Calculated properties

DFT-HSE06 predicts that La2AlSi (space group P21/m) has a calculated band gap of 0.0 eV.